Computed values

rhombohedral AuCrS2 (gold chromium sulfide) [R-3m], +2% isotropic strain within the (10-10) plane | r2SCAN+rVV10 | largest on-site spin moment 2.897 μ_B
AgCuMnSiTe4 [I-4] | HSE06 | largest on-site spin moment 4.654 μ_B